formula; symmetry; case; theory; remark; result
Cu3TaS3Te; R3m; -; PET-MAD-S 1.6 (machine-learned potential); -; "shear modulus (Hill average) 24.64 GPa; Young's modulus (Hill average) 61.32 GPa; elastic constant C11 66.90 GPa; elastic constant C12 20.23 GPa; elastic constant C13 29.35 GPa; elastic constant C33 69.51 GPa"
C7 Si4 Ti3; R3m, no. 160; +2% biaxial strain in the (10-10) plane; DFT-PBEsol; doubtful; static permittivity 19.7
LiSr2AuO4; P4/mmm; -; optB86b-vdW; without LO-TO splitting; top optical phonon 609 cm⁻¹
Cu1 Ga1 Sn1 Te4; I-4, no. 82; -; DFT-HSE06; -; energy of formation -0.32 eV per atom